Computed values

r2SCAN meta-GGA gives rhombohedral HfSiC<sub>2</sub>(11-20) [R3m, No. 160] (8.3 Å thick film) a surface energy of 1.64 J/m².
DFT (PBEsol) predicts that the neutral Nb vacancy (next to 4 C and 2 N) in monoclinic Nb<sub>2</sub>Hf<sub>4</sub>C<sub>3</sub>N<sub>3</sub> [Pm, No. 6] (24-atom supercell) has a mean outward shift of the defect site's first shell of neighbours of 0.068 Å and a largest shift of a host atom of 0.098 Å.
HSE06 hybrid DFT predicts that rhombohedral HgCdSSe(11-20) [R3m, No. 160] (8.6 Å thick film) has a calculated smallest direct gap of 1.823 eV.
rVV10 gives Fe substituting for W in TaWSSe3 [P3m1] (1 in 4) a lattice constant a of 3.405 Å, a lattice constant c of 12.64 Å, a mean distance from the doped site to its 6 nearest neighbours of 2.471 Å and a change in volume per atom of -0.609 %.
DFT (PBE) gives cubic ordered In<sub>0.75</sub>Ga<sub>0.25</sub>Sb [P-43m, No. 215] a volume of 34.8 Å³ per atom.
DFT (PBE) gives trigonal intermetallic Cu<sub>2</sub>Al<sub>3</sub>(0001) [P-3m1, No. 164] (10.1 Å thick film) a mean distance to the nearest neighbour of 2.507 Å, a distance between the film's outermost nuclei of 8.560 Å and a shortest distance between two atoms of 2.484 Å.
Experimentally, CdS (F-43m) has a band gap of 2.42 eV (sphalerite, 298 K). PBE0@PBE predicts that zinc-blende CdS [F-43m] has a calculated smallest direct gap of 2.750 eV.
DFT (PBE) predicts that a slab cut parallel to the (11-20) plane of hafnium niobium carbide (HfNbC<sub>2</sub>) (around 8 Å thick, {110} surface in the parent cubic setting, substitutional Ta on the outermost Nb sites) has a work function of 3.70 eV.
DFT (PBE) gives trigonal Sn<sub>2</sub>Zr<sub>2</sub>S<sub>7</sub>Se [P3m1, No. 156] (remark: doubtful: it includes the strain energy of another functional's geometry) a formation energy of -0.92 eV per atom.
DFT (PBEsol) predicts that the (110) surface of γ-CuI [F-43m] (14.8 Å film) has a surface energy of 0.16 J/m².
PBE+D3(BJ) predicts that monoclinic GaInO<sub>3</sub>(001) [C2/m, No. 12] (11.8 Å thick film) has an ionization potential of 6.53 eV.
DFT (PBEsol) gives trigonal HfOTe(11-20) [P3m1, No. 156] (5.3 Å thick film) a mean distance to the nearest neighbour of 2.225 Å, a distance between the film's outermost nuclei of 5.047 Å and a shortest distance between two atoms of 1.960 Å.